Calculated properties

Within r²SCAN, Zr2PdSi2 (zirconium palladium silicide) in Immm (+1% strain applied along the [010] axis) is found to have a density of states within about 0.2 eV of the Fermi level of 0.566 states/eV per atom, an energy relative to the unstrained cell of 1.087 meV/atom and a uniaxial stress, positive in tension of 2.074 GPa.
WTiSi2 (tungsten titanium silicide) in Pmn21 was studied in LDA, where its volume equals 14 Å³/atom.
AgAu2Pb intermetallic in Cmc21 was studied in HSE (remark: doubtful), where its density of states within about 0.2 eV of the Fermi level equals 0.263 states/eV per atom.
Within r²SCAN, K2Li2SrP2 (potassium lithium strontium phosphide) in R-3m is found to have a volume of 29 Å³/atom.